Computed values

Q: What does r2SCAN+U give for YMnGeO5 [#2]?
A: The number of 4d electrons per yttrium atom in filled states is 1.1, the DOS-weighted average of E − E_VBM over occupied Y 4d states is -3.80 eV, the number of 3d electrons per manganese atom in filled states is 4.9, the DOS-weighted average of E − E_VBM over occupied Mn 3d states is -3.46 eV, the number of 4s electrons per germanium atom in filled states is 0.5 and the DOS-weighted average of E − E_VBM over occupied Ge 4s states is -7.92 eV.